We ran DFT-PBE on Sb2AsPO10 (C2, monoclinic) (uniaxially strained by +1.5% along [001], zero transverse strain) and found that its mean distance to the nearest neighbour is 1.728 Å, its shortest distance from As to its first shell of neighbours is 1.709 Å and its longest distance from As to its first shell of neighbours is 1.722 Å.